## CsRbFe2Se4 (C2)
r²SCAN+rVV10 results
atomic volume: 30.5 Å³/atom

## AgPd3Sb4Sr2 (P-4m2)
r²SCAN results
plasma frequency: 4.10 eV
root-mean-square Fermi velocity: 6.70 ×10⁵ m/s
λ × ρ_0: 20.4 ×10⁻¹⁶ Ω m²
min. plasma freq.: 3.41 eV
maximum plasma energy ħω_p: 4.40 eV
ρλ product along the best axis: 17.6 ×10⁻¹⁶ Ω m²

## GaSc (Cmmm)
r²SCAN results
real part of the relative permittivity at 633 nm: 7.0
imaginary relative permittivity (2nk) at 633 nm: 18

## AgS8Ti4 (R-3m)
r²SCAN results
unscreened intraband plasma energy: 2.01 eV
smallest principal value of unscreened ħω_p: 0.48 eV
lowest-energy plasmon: 0.62 eV
spectral width of the transmission window above the plasmon: 0.06 eV
total solar absorptance of an opaque surface: 67 %
light transmittance τ_v of a 10 nm layer: 48 %

## Ta2PtSe4S2 (C2/m)
r²SCAN+rVV10 results
average Bader volume per Pt atom: 19.8 Å3
average Bader volume per Ta atom: 12.6 Å3
average Bader volume per Se atom: 25.7 Å3
average Bader volume per S atom: 22.9 Å3

## HgPPd5 (P4/mmm)
r²SCAN results
shear elastic modulus: 48.8 GPa
Young's modulus of elasticity: 133 GPa
Poisson ratio: 0.36
mass per unit volume: 11.6 g/cc
bulk modulus: 163 GPa
universal anisotropy factor A_U: 0.95

## C18H20B2F6MnN12Sb (P-1)
r²SCAN+rVV10 results
electron band mass: 7.10 m_0

## AuPdSnY (F-43m)
r²SCAN results
unscreened intraband plasma energy: 5.37 eV
lowest-energy plasmon: 12.48 eV
LSPR quality factor −ε′/ε″ (λ = 633 nm): 1.4
total solar absorptance of an opaque surface: 36 %
light transmittance τ_v of a 10 nm layer: 44 %
interband ε_2 averaged over 800–2500 nm: 38

## AlCuSe4Sn (Imma)
r²SCAN results
electron band mass: 0.23 m_0

## Ga2O5Ti (P21)
r²SCAN results
bulk modulus B: 199 GPa

## La2CuPtO6 (P21/c)
r²SCAN results
shortest Cu–O bond length: 1.95 Å
shortest Pt–O bond length: 2.03 Å
shortest La–O bond length: 2.42 Å

## Al5Ni2Sc (I4/mmm)
r²SCAN results
D(E_F): 0.37 per eV per atom

## AgAlCuF6 (P-31c)
r²SCAN results
electron band mass: 26.00 m_0

## K3O6PuSr2 (C2/m)
r²SCAN+U results
shortest Pu–O bond length: 2.17 Å
shortest Sr–O bond length: 2.53 Å
shortest K–O bond length: 2.73 Å

## CuY5 (C2/m)
r²SCAN results
largest sphere-integrated spin magnetic moment: 0.15 Bohr magnetons

## Ag2HfO8P2 (P-3)
r²SCAN + SOC results
valence-band spin splitting: 0.00 meV
spin-splitting parameter α of the valence band: 0.00 eV Å
SOC-induced conduction-band spin splitting: 0.00 meV
linear spin-splitting coefficient of the conduction band: 0.00 eV Å

## CuZn3 (P63/mmc)
r²SCAN results
Cu 3d contribution to N(E_F) in states per eV per Cu atom: 0.058
Zn 3d contribution to N(E_F) in states per eV per Zn atom: 0.005

## AuFe2Pd2 (C2/m)
r²SCAN results
nearest-neighbour spacing d(Fe–Fe): 2.46 Å
shortest Fe–Pd bond length: 2.62 Å
shortest Fe–Au bond length: 2.71 Å

## Cl5CsIn4 (C2/m)
r²SCAN+rVV10 results
shortest In–Cl bond length: 2.94 Å
shortest Cs–Cl bond length: 3.41 Å

## Ti2FePd (P4/mmm)
r²SCAN results
magnetization M: 0.00 μ_B/atom

## Al2CaGeO6 (C2/c)
r²SCAN shifted to the HSE06 gap results
direct-transition absorption onset at α = 1 × 10⁴ cm⁻¹: 5.32 eV
theoretical absorption onset energy minus bandgap: 0.08 eV
direct-transition absorption onset at α = 10 × 10⁴ cm⁻¹: 6.79 eV
linear absorption coefficient (direct transitions, 589 nm): 0.00 per μm
theoretical maximum power conversion efficiency of a 0.5 μm thick solar cell from direct absorption: 0.0 %

## AlLa2Si3Zn4 (P-4m2)
r²SCAN results
average Bader volume per La atom: 22.2 Å3
average Bader volume per Zn atom: 16.6 Å3
average Bader volume per Al atom: 13.7 Å3
average Bader volume per Si atom: 21.4 Å3

## CuKLa2Se4 (Cmcm)
r²SCAN+rVV10 results
electron DOS effective mass: 0.98 m_0
conduction band effective density of states N_c at 300 K: 2.4e+19 per cm³
energy of the next conduction band above the lowest one: 0.00 eV
hole effective mass: 1.3 m_0
hole DOS effective mass: 1.9 m_0
hole effective density of states (Nv) at 300 K: 6.4e+19 per cm³

## Rh9Sc2W (P4/mmm)
r²SCAN results
(ρλ)_max (worst transport axis): 11.6 ×10⁻¹⁶ Ω m²